According to optB88-vdW on rev-vdW-DF2 geometries, an ordered monolayer of the amine C6H7N (R-NH2 → RNH2*, R = phenyl) on clean copper (110) surface (grafting density 4.46 molecules/nm², 2 per simulation cell) (remark: not checked against measurements; a thicker slab binds a little more weakly) has a reaction energy per molecule (from the uncoated surface and the gas, negative if favourable) of -1.13 eV.

According to DFT-PBEsol, an ordered substitutional alloy with Mg occupying 1/16 of the Mo sites in Mo (space group #229) (neutral Mo<sub>15</sub>Mg supercell, space group Pm-3m, uniaxial tension along [100], transverse stresses relaxed) (remark: not checked against measurements; earlier instabilities weren't tested) has an ideal tensile strength (first peak of the true stress) of 25.7 GPa, an engineering tensile strain at the peak stress of 12.5 % and a change in the ideal tensile strength from the pure host's of -14.5 %.

At the r²SCAN ΔSCF on r²SCAN+rVV10 geometries level, a C atom (in C5H2F6O2; bonded to 3 F and C; one of 2 alike) of reacted hexafluoroacetylacetone (enol) (inserted into a surface Ge-Si bond) on Si<sub>0.5</sub>Ge<sub>0.5</sub>(100) with every Si–Ge dimer saturated by OH (on Si) and H (on Ge), adjacent dimers in a row oppositely oriented (at a coverage of 0.82/nm²) (remark: not checked against measurements; one random arrangement of the alloy; other products may be lower) shows an initial-state part of the C 1s shift (relative to C bonded to 3 F and C in gaseous Hhfac, a mean over 2 such atoms) of -1.02 eV.

According to harmonic transition-state theory on optB88-vdW//rev-vdW-DF2, the reaction N2O* → N2* + O* on Rh(111) precovered with 1.9 (EtCp) per nm² (1.57 nm² cell) (remark: the same calculation in rev-vdW-DF2 missed its lab check on clean surfaces' barriers; no saddle was found on the path) has a log10 of the forward rate constant in s⁻¹ (200 °C) of 13.0, a log10 of the forward rate constant in s⁻¹ (300 °C) of 13.1, a log10 of the forward rate constant in s⁻¹ (400 °C) of 13.1, a log10 of the backward rate constant in s⁻¹ (300 °C, per site at unit coverages) of -6.9 and a log10 of the reaction probability per collision from the gas (300 °C, if the layer doesn't block it) of 0.0.

At the PBEsol on HSE06 geometries level, Au on Ge's site in diamond-cubic Ge (space group Fd-3m) (at the measured lattice, charge 0, spin 1/2, about Cs symmetry, nucleus: Ge with 4 Ge at 2.44 to 2.45 Å, 4.0 Å from the atom with the most spin, mean of 2 alike) (remark: sensitive to the k-mesh; the isotropic part lacks core polarization) shows an isotropic ⁷³Ge hyperfine coupling a of -3.54 MHz and an axial ⁷³Ge hyperfine coupling b (A∥ = a + 2b) of -0.85 MHz.

According to RPBE on rescaled rev-vdW-DF2 geometries, Ir substituting for one Ti atom 4.6 Å beneath the Si/Ti-terminated (131) surface of C54 TiSi<sub>2</sub> (axis convention a < b < c) (remark: the same calculation in rev-vdW-DF2 missed its lab check on pure metals) has a substitution energy (Ir taken from solid Ir, Ti returned to solid Ti) of 0.40 eV.

According to ωB97M-V/SMD//B3LYP-D4, aqueous Ge–Ge hydrolysis of the germanium model cluster Ge(GeH<sub>3</sub>)(OH)<sub>2</sub>–GeH<sub>3</sub> (adduct-free direct route in pure H₂O, 6 explicit waters in addition to the reactants) (remark: this method missed its lab check; ωB97M-V's barriers for Ge and SiGe are far above those from measured etch rates) has a Gibbs energy barrier at 25 °C (largest rise from the reactants or any minimum reached first) of 129.6 kJ/mol and a log10 of the Eyring rate per bond in s⁻¹ (25 °C, in pure water) of -9.9.

According to HSE06 ΔSCF on r²SCAN geometries, a Ga atom (with a share of the trapped electrons; neighbours O at 1.86, 1.88 and 1.90 Å; nearest metal Ga at 2.40 Å; 2.78 Å from the defect) at interstitial H (charge -1; as a hydroxyl; nearest metals Ga at 2.5 Å, Ga at 2.8 Å, Ga at 2.8 Å, Ga at 2.8 Å and Zn at 3.2 Å) in non-crystalline Ga-Zn oxide of metal composition Ga:Zn = 5:1 (remark: not checked against measurements; a learned potential made the glass; metals trap two of the electrons; without the cell's charged background, about 0.2 eV higher per unit of positive charge) has a core-level Ga 2p binding-energy shift (relative to its element's mean in the defect-free film) of -0.71 eV.